DFT results

- KInO2 in R-3m, gap: own, wavelength: 589, thickness: 500: r2SCAN with independent particles and r2SCANh's gap spread of the onset of absorption between polarisations 0.03 eV, absorption coefficient at 589 nm 0.00 per μm, limiting solar efficiency of a film 500 nm thick 0.0 %, electronic permittivity by independent particles 3.49, Abbe number 30.4
- Al2SiTe in I-42d: r2SCAN with independent particles and HSE06's gap spread of the onset of absorption between polarisations 0.05 eV, electronic permittivity by independent particles 9.37, limiting solar efficiency of a film 500 nm thick 7.7 %, absorption coefficient at 589 nm 0.03 per μm
- Ti2BaO5 in C2, gap: HSE06, wavelength: 589, thickness: 500: r2SCAN+rVV10 with independent particles and HSE06's gap spread of the onset of absorption between polarisations 0.15 eV, absorption coefficient at 589 nm 0.00 per μm, limiting solar efficiency of a film 500 nm thick 0.0 %, electronic permittivity by independent particles 4.69, Abbe number 25.2
- AlCs3O3 in P2_1/c, gap: HSE06, wavelength: 589, thickness: 500: r2SCAN with independent particles and HSE06's gap spread of the onset of absorption between polarisations 0.40 eV, absorption coefficient at 589 nm 0.00 per μm, limiting solar efficiency of a film 500 nm thick 0.0 %, electronic permittivity by independent particles 3.08, Abbe number 31.5